DFT results

Calculations on the scandium hafnium nitride Sc3HfN4 (Cmmm) with HSE06 hybrid DFT yield a density of states within about 0.2 eV of the Fermi level of 0.115 states/eV per atom.
Calculations on the magnesium mercury tin selenide Mg2HgSnSe4 (Pmm2) with WC yield a density of states within about 0.2 eV of the Fermi level of 0.157 states/eV per atom.
Calculations on Ge2W (I4/mmm) with r2SCAN+SOC yield a density of states within about 0.2 eV of the Fermi level of 0.215 states/eV per atom and a mean Fermi velocity of 4.557 10⁵ m/s.
Calculations on bcc Mg with PBEsol+D3(BJ) yield a density of states within about 0.2 eV of the Fermi level of 0.401 states/eV per atom, a mean Fermi velocity of 10.92 10⁵ m/s, an elastic constant C11 of 40.29 GPa, an elastic constant C12 of 42.26 GPa and an elastic constant C44 of 38.16 GPa.